1. Sc3CsTe5 (#12), elements: metals: r2SCAN+rVV10 lowest energy change on exchanging the positions of two dissimilar atoms 3.59 eV
2. Al9Co2Ba (#191), elements: metals: r²SCAN lowest energy change on exchanging the positions of two dissimilar atoms 3.69 eV
3. Ga4BeCo5 (#123): r²SCAN lowest energy change on exchanging the positions of two dissimilar atoms -0.06 eV
4. BiMg3N (#194): r²SCAN lowest energy change on exchanging the positions of two dissimilar atoms 4.61 eV
5. FeIrSn (F-43m), elements: metals: r²SCAN lowest energy change on exchanging the positions of two dissimilar atoms 1.15 eV
6. RuCaSb (#129), elements: metals: r²SCAN lowest energy change on exchanging the positions of two dissimilar atoms 3.59 eV
7. ZrTmKSe4 (#13), elements: metals: r2SCAN+rVV10 lowest energy change on exchanging the positions of two dissimilar atoms 0.10 eV
8. BaBe2As2 (I4/mmm), elements: metals: r²SCAN (remark: another defect is cheaper) lowest energy change on exchanging the positions of two dissimilar atoms 4.87 eV